First-principles data

According to r²SCAN, LuIr3B2(0001) in No. 191 (top layer LuB2, then 3 Ir) has an E_vac − EF of 3.21 eV.